Computed values

crystal, symmetry, case, method, average outward breathing displacement of the defect's nearest neighbours [Å], maximum displacement of a host atom from its unrelaxed position [Å]
Cs4IrPtF12, P-3m1, "neutral Cs vacancy (site 2 of 2), 36-atom cell", DFT-PBE, 0.102, 0.652
LiFeP, P4/nmm, "neutral P-site vacancy, 24 atoms per supercell", DFT-PBEsol, -0.131, 0.131
ordered Ge0.25Si0.75O2, Cmmm, "neutral Si-on-Ge antisite defect, 48 atoms per supercell", DFT-PBE, -0.074, 0.081
CaMg4Hf, P-6m2, "neutral Hf-site vacancy, 36 atoms per supercell", DFT-PBE, 0.066, 0.209
PtPdSi2, Pmn21, "neutral Si vacancy (site 2 of 2), under +1.6% of biaxial strain in the (001) plane (on the ordered crystal's own axes), 32-atom cell", DFT (LDA), 0.011, 0.117
InScO3, R32, "neutral Sc-site vacancy, 40 atoms per supercell", DFT-PBE, 0.227, 0.315
WSSe, P-6m2, "neutral Se-on-S antisite defect, 24 atoms per supercell", rev-vdW-DF2, 0.026, 0.027
La2Al2I, P6_3/mmc, "neutral La-on-Al antisite defect, 30 atoms per supercell", DFT (r2SCAN), -0.117, 0.470
Ga2AlNP2, Imm2, "neutral N-site vacancy, 30 atoms per supercell", DFT-PBEsol, 0.106, 0.311
delafossite CuRhO2, -, "neutral Cu-site vacancy, 28 atoms per supercell", DFT-PBE, 0.086, 0.107
InGaNSb, R3m, "neutral Ga-on-In antisite defect, 28 atoms per supercell", DFT-PBEsol, -0.208, 0.209
BaSrNiAsO6, F-43m, "neutral Ba-site vacancy, 40 atoms per supercell", DFT-PBEsol, 0.050, 0.103